{"formula": "W₂Mo", "sg": "P3̄m1, trigonal", "xc": "MACE-MPA-0 (machine-learned potential)", "formation energy [eV per atom]": 0.00}
{"formula": "Ru₂NbVO₈", "sg": "Immm, orthorhombic", "xc": "GGA-PBEsol", "formation energy [eV per atom]": -1.82}
{"formula": "VMoN₂", "sg": "P6₃/mmc, hexagonal", "case": "(112̄0) slab, 6.9 Å film", "xc": "LDA", "work function [eV]": 4.24}
{"formula": "TaWTe4", "sg": "Cm", "case": "sheet, 2 layers", "xc": "PBE+D3(BJ)", "DOS near E_F (about ±0.2 eV) [states/eV per atom]": 0.537}
{"formula": "SrAgSeF", "sg": "P4/nmm", "case": "(100) surface, 6.3 Å film", "xc": "GGA-PBE", "mean distance to the closest neighbouring atom [Å]": 2.525, "height difference between the highest and lowest nuclei in the film [Å]": 4.629, "minimum atomic pair distance r_min [Å]": 2.359}
{"formula": "Co₂Cu", "sg": "C2/m, monoclinic", "xc": "MACE-MPA-0 (machine-learned potential)", "volume per atom [Å³/atom]": 11.3}
{"formula": "SnGe", "sg": "F-43m", "case": "(110) surface, 8.8 Å film, hydrogen-capped", "xc": "r²SCAN", "ionization potential (IP) [eV]": 4.69}
{"formula": "HfVO4", "sg": "Cmmm", "case": "(100) surface, 9.8 Å film", "xc": "GGA-PBEsol", "surface energy γ [J m⁻²]": 0.95}
{"formula": "GaAl₄P₃Sb₂", "sg": "R3m, rhombohedral", "case": "(112̄0) slab, 8.1 Å film", "xc": "SevenNet-0+D3(BJ) (machine-learned potential)", "surface energy γ [J m⁻²]": 0.74}
{"formula": "Hf₄TeS₇", "case": "two-dimensional crystal", "xc": "r²SCAN", "ionization potential (IP) [eV]": 6.12}
{"formula": "SnSiGe₂", "sg": "P3m1, trigonal", "case": "substitutional aluminum on the tin site, 1 in 9", "xc": "PET-OMAD-S (machine-learned potential)", "substitutional energy [eV]": 0.11}
{"formula": "ScIn₃Al₂N₆", "sg": "Cm, monoclinic", "case": "neutral native nitrogen interstitial, 36-atom cell, from the pure elements", "xc": "GGA-PBEsol", "formation enthalpy [eV]": 2.60}
{"formula": "TaWGe2Si2", "sg": "C2/m", "case": "(100) surface, 12.3 Å film", "xc": "GGA-PBE", "work function [eV]": 4.24}
{"formula": "RuTeSe", "sg": "Pmn2₁, orthorhombic", "case": "(010) slab, 18.5 Å film", "xc": "GGA-PBE", "ionization potential (IP) [eV]": 4.57}
{"formula": "In₃NPAs", "sg": "Cm, monoclinic", "xc": "MACE-MPA-0+D3(BJ) (machine-learned potential)", "modulus of rigidity (Hill average) [GPa]": 26.30, "VRH-averaged elastic modulus E [GPa]": 70.74, "Poisson's ratio from the Hill-averaged bulk and shear moduli": 0.345, "estimated Vickers hardness (empirical correlation) [GPa]": 3.971, "polycrystalline longitudinal sound velocity [km s⁻¹]": 4.407, "polycrystalline shear wave velocity [km s⁻¹]": 2.143}
{"formula": "Zn3CdP8", "sg": "C222", "xc": "GGA-PBEsol", "formation energy [eV per atom]": -0.15}
{"formula": "WTeSe", "sg": "C2/m, monoclinic", "case": "two-dimensional crystal, 1 layer", "xc": "PBE+D3(BJ)", "calculated energy gap [eV]": 1.39}
{"formula": "TaNbN₂", "sg": "P6̄m2, hexagonal", "xc": "LDA", "cell length a [Å]": 2.917, "cell length c [Å]": 5.701}
{"formula": "Hf₃Nb₅C₇N", "sg": "Amm2, orthorhombic", "xc": "GGA-PBE", "remark": "doubtful: the cell and its end members may not have kept one structure", "excess enthalpy over a mechanical mixture of Amm2 Hf₃Nb₅N₈ and Amm2 Hf₃Nb₅C₈ [meV per atom]": -30.23}
{"formula": "Bi₂Se₃", "sg": "Pnma, orthorhombic", "case": "(100) slab, 11.6 Å film", "xc": "HSE", "ionization potential (IP) [eV]": 5.58}
{"formula": "HfZr₂N₃", "sg": "P3̄m1, trigonal", "xc": "PET-MAD-S 1.6 (machine-learned potential)", "elastic constant C44 [GPa]": 170.8, "Poisson's ratio from the Hill-averaged bulk and shear moduli": 0.243}
{"formula": "WReMoS6", "case": "sheet", "xc": "RPBE", "formation energy [eV per atom]": -0.57}
{"formula": "ScCdInO₄", "sg": "R3m, rhombohedral", "case": "neutral native cadmium interstitial, 28-atom cell, from the pure elements", "xc": "GGA-PBEsol", "remark": "doubtful", "formation enthalpy [eV]": 3.25}
{"formula": "B1 YN", "case": "(001) slab, 7.3 Å film", "xc": "HSE06@PBE", "electron affinity χ [eV]": 2.40}